Simulation summary

- WN (Pm-3m), +2% biaxial strain in the (001) plane: MACE-MPA-0 (machine-learned potential) energy relative to the unstrained cell 15.77 meV/atom, mean in-plane stress, positive in tension 10.48 GPa
- orthorhombic CsPbBr3 (Pnma): WC calculated band gap 2.84 eV
- CsKRbBiF$_6$ (R3, rhombohedral): rMS-RPBEl energy of formation -2.51 eV/atom
- Sn2Si2Ge (R3m), -2.4% uniaxial strain along [0001]: optB88-vdW density of states within about 0.2 eV of the Fermi level 0.040 states/eV per atom, energy relative to the unstrained cell 5.561 meV/atom, uniaxial stress, positive in tension -2.722 GPa
- Ba$_2$Pt$_2$Zn (Immm, orthorhombic): PBEsol phonon-limited resistivity at 300 K 34.0 μΩ cm
- Sn$_5$Si (P$\bar{6}$2m, hexagonal): rev-vdW-DF2 (remark: doubtful) density of states within about 0.2 eV of the Fermi level 0.524 states/eV per atom
- In$_3$AlP$_3$As (Cm, monoclinic): HSE06 energy of formation -0.43 eV/atom
- BeCd$_3$ZnTe$_5$ (R3m, rhombohedral): SOGGA volume 30.1 Å³/atom
- ScMnCo$_4$ (F$\bar{4}$3m, cubic): PBEsol elastic constant C44 77.57 GPa, highest zone-centre vibration of the computed cell 382.3 cm⁻¹, largest spin moment on one atom 3.536 μB, Poisson's ratio (Hill average) 0.341, longitudinal speed of sound in a polycrystal 5.718 km/s, transverse speed of sound in a polycrystal 2.812 km/s
- Ti$_2$PdNiZn$_2$In$_2$ (P$\bar{4}$m2, tetragonal): r2SCAN+rVV10 volume 15.5 Å³/atom
- V$_5$Ni (P2/m, monoclinic), +1% equibiaxial strain in (001): r2SCAN volume 12.8 Å³/atom
- Eu$_2$FeH$_6$ (Fm$\bar{3}$m, cubic), -1% equibiaxial strain in (001): r2SCAN largest spin moment on one atom 6.787 μB, energy relative to the unstrained cell 0.907 meV/atom, mean in-plane stress, positive in tension -1.382 GPa
- Mg$_2$La$_4$TlGaN$_2$ (I4/mmm, tetragonal): r2SCAN energy of formation -0.84 eV/atom
- WRuCu$_2$ (Amm2, orthorhombic): r2SCAN phonon-limited resistivity at 300 K 52.7 μΩ cm
- Zr$_3$CoNi$_2$Ga$_3$ (P$\bar{6}$2m, hexagonal), at the lattice parameters of Zr$_3$CoNi$_2$Al$_3$: HSE06 calculated band gap 0.00 eV
- MnIr$_3$Al$_2$ (P$\bar{3}$m1, trigonal): LDA net moment 0.68 μB/atom
- GaAl$_3$AsSb$_3$ (P3m1, trigonal), uniaxially strained by +2.4% along [0001]: r2SCAN+SOC energy relative to the unstrained cell 5.689 meV/atom, uniaxial stress, positive in tension 2.711 GPa
- TiTaMg$_2$ (P4/mmm, tetragonal), at the lattice parameters of TiTaIn$_2$: PBEsol+SOC calculated band gap 0.00 eV
- KAg3HfSe4 (P-43m): r2SCAN+D3(BJ)-ATM energy of formation -0.81 eV/atom
- TaIr$_2$Cu (I4/mmm, tetragonal), +1.6% equibiaxial strain in (001): HSE06 volume 14.5 Å³/atom
- La$_2$Zn$_2$AsSbO$_2$ (P4mm, tetragonal): LDA elastic constant C44 12.66 GPa, Poisson's ratio (Hill average) 0.341, longitudinal speed of sound in a polycrystal 4.048 km/s, transverse speed of sound in a polycrystal 1.986 km/s, elastic Debye temperature 248.2 K
- Sc$_3$Si$_5$ (P$\bar{6}$2m, hexagonal): MACE-MPA-0 (machine-learned potential) volume 16.8 Å³/atom
- Mg$_2$HfZrAu$_4$ (P4/mmm, tetragonal): SCAN+rVV10 calculated band gap 0.00 eV
- MgZnO$_2$ (R3m, rhombohedral), at a pressure of 4 GPa: AM05 lowest optical phonon at the zone centre (negative if imaginary) 113.2 cm⁻¹, mean electronic relative permittivity 3.747, long-wavelength refractive index (mean over directions) 1.936, birefringence (extraordinary less ordinary index) -0.043
- CsClF6 (R-3): DD-RSH-CAM+SOC calculated smallest direct gap 7.030 eV
- Sc4PN3 (Pm-3m): HSE06 shear modulus (Hill average) 128.6 GPa, Young's modulus (Hill average) 305.6 GPa, highest zone-centre vibration of the computed cell 544.7 cm⁻¹, Poisson's ratio (Hill average) 0.188, longitudinal speed of sound in a polycrystal 9.196 km/s, transverse speed of sound in a polycrystal 5.699 km/s
- CuMgZnAlS$_4$ (I$\bar{4}$, tetragonal): r2SCAN density 3.249 g/cm³, mean distance to the nearest neighbour 2.303 Å, lattice constant a 5.416 Å, lattice constant c 10.75 Å, mean distance from Zn to its 4 nearest neighbours 2.335 Å, mean distance from Mg to its 4 nearest neighbours 2.431 Å
- CN (Pnnm, orthorhombic), uniaxially strained by -0.5% along [010]: MACE-MPA-0+D3(BJ) (machine-learned potential) volume 6.2 Å³/atom
- CaNbNO2 (P4mm): PBEsol elastic constant C13 86.02 GPa, elastic constant C33 85.27 GPa, elastic constant C44 38.27 GPa, Poisson's ratio (Hill average) 0.304, longitudinal speed of sound in a polycrystal 6.050 km/s, transverse speed of sound in a polycrystal 3.211 km/s
- TeSe$_5$ (C2, monoclinic): PBEsol volume 25.4 Å³/atom
- VMo$_5$ (Cmmm, orthorhombic): r2SCAN+rVV10 volume 15.1 Å³/atom
- Ti3InN (Pm-3m), +1.5% uniaxial strain along [001]: r2SCAN lowest optical phonon at the zone centre (negative if imaginary) 165.3 cm⁻¹